First-principles data

BaCu2GeS4 (#152)
functional: perturbation theory (r²SCAN)
high-frequency dielectric constant used as input to AMSET: 7.1

BaRhCd (#12), (401)-oriented surface
functional: DFT-r2SCAN
surface energy σ: 0.6 J m-2

Fe2Co3Al (#164), (01-11)-oriented surface
functional: DFT-r2SCAN
surface energy σ: 2.9 J m-2

CaY2Ge4O12 (#67)
functional: BSE on r²SCAN
linear dichroism in O K-edge XAS: 2.18 Mb
energy of the first O K-edge peak below the conduction band minimum (BSE): 1.4 eV

K4TeO4 (#2)
functional: DFT-HSE06
calculated Eg^dir: 3.15 eV

Li2VF5 (#15)
functional: r²SCAN+U
calculated density: 3.18 g/cm³
decomposition energy (negative if stable): 2 meV per atom

Zr2CS MAX phase
functional: DFT-r2SCAN
product λ⟨ω²⟩ of EPC constant and mean square phonon frequency in r2SCAN, with any SOC correction: 241 meV²
α²F-weighted log-average phonon energy from r2SCAN, including any correction for SOC: 30.5 meV
depairing critical current density in the clean limit: 0.00 MA/cm²

NiPt3Si4 (#11)
functional: DFT-r2SCAN
atomic volume: 14 Å³/atom